Computed values

AgCuIn₂Se₂Te₂ (space group C2) | optPBE-vdW (remark: doubtful: it includes the strain energy of another functional's geometry) | enthalpy of formation: -0.31 eV atom⁻¹